[transition-state theory on rev-vdW-DF2//r2SCAN+rVV10] bare ruthenium(0001), reaction HfCp(NMe2)3 → Hf(C5H5)(NMe2)2* + NMe2* (HfCp(NMe2)3 = (cyclopentadienyl)tris(dimethylamido)hafnium) at a full inhibitor layer of 1-hexyne (bound by BuCCH → C6H9* + ½ H2; 6.3 per nm²), less one molecule per cell,, 1.57 nm² cell, gas at 10 Pa (remark: not checked against measurements; a structure isn't fully relaxed; a surface atom is drawn up, over an unknown barrier; from a constrained structure, not a true saddle; with estimated vibrations): log10 of the rate constant of the reaction from the adsorbed state in s⁻¹ (250 °C) = -59.3
[ωB97M-V/SMD//B3LYP-D4] the aqueous cleavage of the Si-N bond of Si(OH)3-NH2 (a cluster model of silicon nitride) by NH2O⁻, 3 further explicit waters, etchant at 1 mol/L, an alternative to the lowest path found, associative path (remark: this method missed its lab check; ωB97M-V's Si-N barriers are far below those from measured etch rates): Gibbs energy barrier at 25 °C (largest rise from the reactants or any minimum reached first) = 62.3 kJ/mol
[optB88-vdW//rev-vdW-DF2] dissociation of adsorbed SiBr2Cl2 into SiBrCl2* and Br* on Si-terminated t-WSi2(112) (tetragonal) (remark: not checked against measurements): reaction energy (each species adsorbed separately) = -1.62 eV
[r2SCAN-D4//ωB97X-D3(BJ)] dissociative attachment process e + LaOCl → O⁻ + LaCl in the gas phase (remark: not checked against measurements; a ground state's spin is unsure): thermochemical threshold energy at 0 K = 6.15 eV
[B2GP-PLYP-D3(BJ)//ωB97X-D3(BJ)] gas-phase dissociation Ru(EtCp)2 → Ru(EtCp) + EtCp (remark: not checked against measurements): bond dissociation energy at 0 K = 6.32 eV
[r2SCAN on r2SCAN+rVV10 geometries] a-Al3O3N, one H2 molecule, at one cell's lowest site, centred 2.21 Å from the nearest atom of the undisturbed glass, closest contact H to Al 2.21 Å (remark: not checked against measurements; a learned potential made the glass; for the intact gas, which may also react with the glass): solution energy (from the free gas, negative if bound) = 0.47 eV
[harmonic transition-state theory on r2SCAN+rVV10//rev-vdW-DF2] the reaction Al(CH3CH(CH2)CH3)3I* + TaI4* → Al(CH3CH(CH2)CH3)2I* + Ta(CH3CH(CH2)CH3)I4* on Al-terminated Al3Ta(110) (remark: the same calculation in rev-vdW-DF2 missed its lab check on barriers; a lower path, on which other bonds change too, may exist; further bonds break past the saddle): log10 of the forward rate constant in s⁻¹ (200 °C, per site at unit coverages) = -14.3, log10 of the forward rate constant in s⁻¹ (300 °C, per site at unit coverages) = -9.6, log10 of the forward rate constant in s⁻¹ (400 °C, per site at unit coverages) = -6.4, log10 of the backward rate constant in s⁻¹ (300 °C, per site at unit coverages) = -3.4
[HSE06-D3(BJ)//r2SCAN+rVV10] H-covered Si(111), neutral C atom on Si's site, 1.15 nm² cell (remark: r2SCAN+rVV10 missed its lab check): segregation energy from the eighth atomic layer to the top atomic layer (negative if favourable) = -0.96 eV, segregation energy from the eighth atomic layer to the second atomic layer (negative if favourable) = -0.69 eV, segregation energy from the eighth atomic layer to the third atomic layer (negative if favourable) = -0.28 eV, segregation energy from the eighth atomic layer to the fourth atomic layer (negative if favourable) = -0.08 eV